[PBEsol] TiS2 (I-42d): formation energy per atom = -1.0 eV/atom [measured: TiS2 (α, P-3m1): formation enthalpy -97.3 kcal/mol (298 K)]
[HSE06] CoN (F-43m): calculated VBM–CBM gap = 0.0 eV
[r²SCAN] ZrTiTaVN₂ (Pmm2, no. 25), periodic 1/1 multilayer: formation energy per atom = -1.3 eV/atom
[r²SCAN] TiNbPt₂Si₂ (P2₁/c, no. 14), periodic 2/2 multilayer: Ti–neighbour distance averaged over the 15 closest atoms = 2.956 Å, Nb–neighbour distance averaged over the 15 closest atoms = 2.970 Å
[r2SCAN+D3(BJ)] NiTe, two-dimensional (2D) nanosheet, bilayer, 0° twist, Te atop Ni: lattice parameter a = 3.791 Å, mean nearest-neighbor separation = 2.466 Å, z_max − z_min of the atomic positions = 10.17 Å, distance between the centres of the two layers = 6.629 Å
[PBEsol] Ru₂NiPt₈Au (Pmm2, no. 25), periodic 1/1 multilayer: Au–neighbour distance averaged over the 12 closest atoms = 2.807 Å
[optB88-vdW] PdTeSe (P3m1, no. 156), periodic 1/1 multilayer: K_0 = 56 GPa
[r²SCAN] Nb2Mo2C3 (R-3m), 2 + 2 superlattice: formation energy per atom = -0.3 eV/atom
[r2SCAN+SOC] MnSeS (P3m1, no. 156), periodic 1/1 multilayer: calculated VBM–CBM gap = 0.0 eV
[r²SCAN] Nb2SiB (P63/mmc): reflectivity R(λ = 589 nm) = 48.66 %, index of refraction n for 589 nm light = 4.088, Im(ñ) at 589 nm = 2.442, index of refraction n for 193 nm light = 1.882, Im(ñ) at 193 nm = 2.380
[r²SCAN] InSnCu2 (P-6m2), 3 + 3 superlattice: atomic volume = 19 Å^3/atom
[PET-MAD-S 1.6 (machine-learned potential)] Cs2Al2BiAsH2 (P3m1), 1 + 1 superlattice: G_Hill = 16.52 GPa, Young's modulus (Voigt–Reuss–Hill average) = 41.76 GPa, stiffness matrix element C11 = 62.58 GPa, stiffness matrix element C12 = 21.71 GPa, stiffness matrix element C13 = 17.60 GPa, stiffness matrix element C33 = 36.51 GPa
[SevenNet-0 (machine-learned potential)] TiNbCo4 (F-43m), 1 + 1 superlattice: Debye temperature Θ_D from the average sound velocity = 370.7 K
[HSE06] MnSeTe, two-dimensional (2D) nanosheet, bilayer, 0° twist, Se atop Te: calculated VBM–CBM gap = 0.0 eV
[rSCAN] BaAu₂AlGa (Pmm2, no. 25), periodic 1/1 multilayer: atomic volume = 23 Å^3/atom
[PBEsol] Ni₂TeSe₆ (P3̄1m, no. 162): lattice parameter a = 6.481 Å, lattice parameter c = 4.868 Å, crystal density = 6.740 g/cm^3, mean nearest-neighbor separation = 2.471 Å, Se–neighbour distance averaged over the 2 closest atoms = 2.433 Å
[HSE06] KAlO₂ (P6₃/mmc, no. 194): calculated VBM–CBM gap = 6.3 eV
[PBEsol+DMFT] CrMnAs₂ (Pmn2₁, no. 31): largest screened d-shell local moment in the paramagnetic phase = 1.729 μB, max. d-shell μ_inst = 2.492 μB
[r2SCAN+D3(BJ)] ordered MoSSe₀.₅Te₀.₅ (P3m1, no. 156): formation energy per atom = -0.8 eV/atom
[SevenNet-0+D3(BJ) (machine-learned potential)] NbSe₂H (R3m, no. 160): formation energy per atom = -0.7 eV/atom
[PET-OMat-S (machine-learned potential)] MoCrNi (Imma): K_0 = 235 GPa
[r²SCAN] Zr₂SnPt (C2/m, no. 12), periodic 4/4 multilayer (remark: doubtful: it includes the strain energy of another functional's geometry): formation energy per atom = -0.8 eV/atom
[r²SCAN] A15 V₃Ir (Pm3̄n, no. 223): N(E) within ~0.4 eV of E_F = 0.720 states/eV per atom
[AM05] La2Rh4Si4ON (P4/mmm), 1 + 1 superlattice: N(E) within ~0.4 eV of E_F = 0.402 states/eV per atom